{"formula": "RuAg2Zn5", "sg": "C2/m", "case": "Mg substituting for Zn (next to 4 Ru and 8 Zn), 1 in 20", "xc": "HSE", "substitutional energy [eV]": 0.13}